* Nb(Co) Σ3 (111)/[1-10] symmetric tilt grain boundary, bcc Nb host with Co at the boundary, one solute atom per 0.76 nm²: r²SCAN (remark: not checked against measurements; a lower structure of the clean boundary exists; the host has moments that may be an artifact) free-surface segregation energy from a substitutional site in bulk Nb (negative if bound) (solute left where the cleavage finds it) -0.43 eV